Computed values

Task: estimate the r²SCAN result for a 4H-SiC crystal grown in hydrogen (10^−1 bar, 1725 °C, anion share 0.9) with Al incorporated at 10^20.3 cm⁻³ (remark: hydrogen from H2 or its compound with the anion, whichever gives it the lower chemical potential).
Answer: log10 of the hole concentration in cm⁻³ 20.11, EA − EV 0.160 eV, log10 concentration at the solubility limit (at./cm³) 20.19 and supersaturation of the dopant 0.113 eV